With rVV10, we obtain for carbon ditelluride (space group Pnma, No. 62) a me* of 0.78 m0.